| compound | space group | system | theory | remark | result |
|---|---|---|---|---|---|
| Si-Ge bond oxidation of the SiGe model cluster SiH₂(OH)-GeH₃ by aqueous peroxyacetic acid/HF | - | stepwise oxidation mechanism, with 3 additional explicit waters, etchant as a preformed complex at 1 M | ωB97M-V/SMD//B3LYP-D4 | this method missed its lab check | ΔG(separated reactants → reactant complex) at 25 °C 24.1 kJ mol⁻¹; Gibbs activation energy ΔG‡ of TS1 measured from the separate reactants (5 H transfers with formation of the Si-F bond, 25 °C) 66.1 kJ mol⁻¹; ΔG of the first intermediate (adduct) vs. separated reactants at 25 °C 6.8 kJ mol⁻¹; ΔG_TS2 (Si-O bond forming + H transfer, T = 25 °C, relative to the free reactants) 69.4 kJ mol⁻¹; Gibbs free energy change from the separated reactants to the second intermediate, an adduct, at 25 °C 65.6 kJ mol⁻¹; Gibbs energy of the third transition state relative to the separated reactants (Ge-O forms, Si-Ge breaks and O-O breaks, 25 °C) 81.3 kJ/mol |
| amorphous In-Ga-Zn oxide (In:Ga:Zn = 1:3:2) | - | nearest metal to an H on metal at an O vacancy holding two H (charge 0) | LAK on r2SCAN geometries | such values missed their lab check; a learned potential made the glass | average magnitude of C_Q(⁶⁷Zn) over 4 such Zn sites 20.8 MHz; smallest absolute ⁶⁷Zn NQCC (C_Q) of 4 sites with Zn in that position 9.7 MHz; max abs(C_Q) of ⁶⁷Zn over 4 sites where the atom is Zn 38.8 MHz; ⁶⁷Zn NQCC (C_Q) magnitude scatter (1σ, N = 4 Zn sites) 13.1 MHz |
| gas-phase transition state en route from WO₂Cl₂ and HCOOH to the addition product WO(HCOO)(OH)Cl₂ | - | elementary reaction 1 of 2 in the spin-singlet route | ωB97X-D3(BJ) | - | unsigned imaginary frequency ν_i 53 cm-1; Σq_Hirshfeld (atoms of reactant 1) 0.03 e |
| wurtzite AlN | P6₃mc, hexagonal | Ga_Al–Zn_Al, charge +1, spin 1, about Cs symmetry, nucleus: Al with 4 N at 1.87 to 1.91 Å, 1.91 Å from the atom with the most spin | PBEsol on HSE06 geometries | - | ²⁷Al quadrupolar coupling constant 3.59 MHz; Voronoi spin population of the atom 0.002 electrons |
| monoclinic Ga₂O₃ | - | In_Ga–Oᵢ, lowest-energy structure taken separately for each charge | HSE06 hybrid DFT | not checked against measurements | ΔV_rel (q = -2, E_F = E_V) 15.1 Å^3; V_rel (q = -2, E_F = CBM) 0.2 Å^3; strain derivative of the defect formation energy, dE_f/dε, for biaxial tension in the (001) plane, q = -2, E_F at the VBM -199 meV/%; first derivative of the defect formation energy with respect to tensile strain, [100] uniaxial stress, q = -2, Fermi level pinned at the top of the valence band 59 meV/% |
| amorphous oxide of Ga and Zn in the atomic ratio 1:1 | - | O atom (bonded to 1 Ga and 2 Zn; to 1 Ga and 3 Zn without the defect; 1.96 Å from the defect) at interstitial H (charge +1; as a hydroxyl; nearest metals Ga at 2.4 Å, Ga at 2.5 Å, Ga at 2.6 Å, Zn at 2.9 Å and Zn at 3.1 Å) | HSE06 on r2SCAN geometries | such values missed their lab check; a learned potential made the glass; includes a lasting rearrangement of the glass | electric quadrupole coupling constant C_Q of the O-17 nucleus -4.57 MHz |
| NbB₂ | P6/mmm, hexagonal | silver diffusion by exchange with a vacancy, substituting for Nb, as a complex with a vacant Nb site | r2SCAN meta-GGA | - | q_Bader(Ag) at the transition state 0.10 e; Ag magnetic moment at the saddle point 0.03 Bohr magnetons; saddle-point relaxation volume 5.4 Å^3; minimum Ag-B distance at the transition state 2.23 angstrom; minimum Ag-Nb distance at the transition state 2.65 angstrom |
| bare NiSi(010), in the setting Pnma, whose b is the shortest axis | - | C atom (bonded to 3 H and N; C-N 1.45 Å; one of 8 alike) of intact adsorbed Ta(NMe2)5, coverage 0.44 per nm² | r2SCAN ΔSCF on r2SCAN+rVV10 geometries | not checked against measurements; the thin slab distorts; the surface is metastable, as it has a lower form; at best metastable, as a reacted form is lower | initial-state part of the C 1s shift (relative to C bonded to 3 H and N in gaseous Ta(NMe2)5, after adding the adsorbate-free surface's work function) 2.15 eV |